| Crystal | Symmetry | Case | Functional | Remark | Result |
|---|---|---|---|---|---|
| C₁₂H₁₂S₄ | P2₁/c, No. 14 | under 8 GPa pressure | r2SCAN+D3(BJ) | doubtful: two programs disagree under rVV10 | mean electron effective mass 3.78 electron masses |
| Sr2SeI2 | P-3m1 | - | PBEsol+D3(BJ) | - | volume 35.7 Å³ per atom |
| MoMn₂S₂Se₄ | P3m1, No. 156 | - | r2SCAN+rVV10 | - | density of states within about 0.2 eV of the Fermi level 0.216 states/eV per atom; spin polarisation near the Fermi level 96.61 %; largest spin moment on one atom 3.411 μB |
| Ni₇Co₅ | C2/m, No. 12 | - | PBEsol | - | spin polarisation near the Fermi level -65.81 %; largest spin moment on one atom 1.737 μB |
| Sn₃CoAgAu₇ | Imm2, No. 44 | - | PBEsol | - | formation energy -0.01 eV per atom |
| ZnPb₂F₆ | I4/mmm, No. 139 | same cell size and shape as Ba₂ZnF₆ | WC | - | calculated smallest direct gap 3.780 eV |
| Sn₈PdCoLa₄ | Cm, No. 8 | - | PET-OMat-S (machine-learned potential) | - | formation energy -0.68 eV per atom |
| InFe₂Ti | P4/mmm, No. 123 | - | r2SCAN+rVV10 | doubtful | net magnetic moment 0.96 μB per atom |
| Zn₄Cd₃HgTe₈ | R3m, No. 160 | [0001]–[1-100] shear strain: +2.4% | PBEsol | - | calculated band gap 0.47 eV |
| Ba2BiVN4 | P4mm | at 4 GPa | rSCAN | - | density of states within about 0.2 eV of the Fermi level 0.162 states/eV per atom |
| WBa₃N₃ | Cmcm, No. 63 | - | PBEsol | - | volume 21.9 Å³ per atom |
| Y2CoNi4Si3 | P-4m2 | - | PBEsol+DMFT | - | largest lasting moment of a d shell in the paramagnet 1.070 μB; largest instantaneous moment of a d shell 1.662 μB; mass enhancement of the quasiparticles 2.124 |
| C₂P₄O₄Se₃ | C2/c, No. 15 | - | r2SCAN+D4 | doubtful | mean electronic relative permittivity 4.377; long-wavelength refractive index (mean over directions) 2.092 |
| Bi₂SrO₆ | P-31m, No. 162 | +2% strain applied along the [11-20] axis | PBEsol | - | calculated smallest direct gap 1.445 eV |
| PtCo₃V₂ | C2, No. 5 | - | PET-OMat-S (machine-learned potential) | - | bulk modulus 198 GPa |
| Ga₂ZnIr₂Co₂Mn | P4mm, No. 99 | - | r2SCAN | - | density 12.44 g/cm³; mean distance to the nearest neighbour 2.516 Å; lattice constant a 4.168 Å; lattice constant c 5.855 Å; mean distance from the Mn site to its 14 nearest neighbours 2.718 Å |